First-principles data

Compound  Symmetry  Case  Theory  Conduction band minimum below the vacuum level [eV]
Cd5SSeTe3  R3m, rhombohedral  (11-20) surface plane, 4.4 Å thick  HSE06  3.28